Simulation summary

Au2In3 (space group P-3m1) was studied in optB88-vdW (remark: doubtful: it includes the strain energy of another functional's geometry), where its formation energy per atom equals -0.10 eV/atom.
Within r²SCAN, ordered V<sub>2</sub>In<sub>0.5</sub>Ga<sub>0.5</sub>C (space group P-6m2, hexagonal) (SL with (m, n) = (1, 1)) is found to have a calculated band gap of 0.00 eV.
Sc4RuCuAgGa (space group R3m) (1 + 1 superlattice) was studied in r²SCAN, where its DOS near E<sub>F</sub> (about ±0.4 eV) equals 0.561 states/eV per atom.
HfTiI5Br (space group Cm) (1 + 1 superlattice) was studied in r²SCAN+D3(BJ) (remark: doubtful: the k-mesh, or the interpolation on it, may be too coarse), where its electron spin polarization in an energy window around E<sub>F</sub> equals 52.67 % and its maximum spin magnetic moment on a single atom equals 0.745 μB.
Within PET-OMat-S (machine-learned potential), the lithium copper aluminum selenide LiCuAl<sub>2</sub>Se<sub>4</sub> (space group I-4, tetragonal) is found to have a bulk elastic modulus of 50 GPa.
CaLaCu<sub>2</sub>Si<sub>2</sub>Ge<sub>2</sub> (space group Amm2, orthorhombic) (SL with (m, n) = (1, 1)) was studied in vdW-DF3-opt2 (remark: doubtful: it includes the strain energy of another functional's geometry), where its formation energy per atom equals -0.52 eV/atom.
Within LDA, Ta4VWMn2 (space group P4/mmm) (1 + 1 superlattice) (remark: doubtful: it includes the strain energy of another functional's geometry) is found to have a formation energy per atom of -0.11 eV/atom.
the rubidium thallium fluoride RbTlF<sub>2</sub> (space group Amm2, orthorhombic) (SL with (m, n) = (1, 1)) was studied in PBE0, where its calculated band gap equals 4.68 eV.